Calculated properties

Q: What does DFT (LDA) give for a 2D sheet of Ga4TeSeS2 (remark: doubtful: it includes the strain energy of another functional's geometry)?
A: The alloy formation energy referenced to the corresponding Ga2SeS and Ga2TeS sheets is 7.615 meV atom⁻¹.